First-principles data

Formula  Symmetry  System  Method  Remark  Result
In2GaTe3  I4/mmm  (110) surface, 9.1 Å film  LDA  doubtful  workfunction 4.9 eV
BaCaSb  P4/nmm  (001)-oriented surface, slab thickness = 17.6 Å  HSE12s  -  workfunction 2.2 eV
Ca3Y3AgS8  R-3m  neutral Ca vacancy, 30-site supercell  HSE06  -  calculated largest gap near E_F 0.771 eV; calculated energy gap between occupied and unoccupied states 0.771 eV; total magnetic moment per cell 2 μB; max. atomic spin moment m_s 0.257 μB
LiLuSe2  R-3m  -  r2SCAN  -  G_VRH 29.96 GPa; VRH Young's modulus 73.95 GPa; elastic stiffness c11 108.5 GPa; elastic stiffness c12 26.96 GPa; elastic stiffness c13 20.02 GPa; elastic stiffness c33 74.51 GPa
La2Rh2Pd  Immm  -  PBEsol  -  atomic volume 21 Å³ per atom
Al2CS  I-42d  -  PBEsol  doubtful  hole eff. mass (directional harmonic avg.) 0.488 m_0
Hf2ZrS2Se4  C2/m  -  vdW-DF-C09  -  hole eff. mass (directional harmonic avg.) 0.271 m_0
chalcopyrite-type ZnSiP2  -  Mn-on-Si substitution, substituted fraction x = 1/10  PBEsol  -  substitutional energy 1.7 eV